Simulation summary

Task: estimate the HSE06 hybrid DFT result for C_i near the SiO2/4H-SiC(1-100) interface (0.9 Å into the 4H-SiC from interface 1, bonded to 3 C at charge +2, bonded to 3 C + 1 Si at charge -2) (remark: one site in one model; includes a wider rearrangement of the stack; the defect moves or rebonds away from this site; this method missed its lab check).
Answer: U_eff = E(q+1) + E(q−1) − 2E(q) at q = +1 1.04 eV, U_eff = E(q+1) + E(q−1) − 2E(q) at q = 0 1.35 eV and U_eff = E(q+1) + E(q−1) − 2E(q) at q = -1 0.49 eV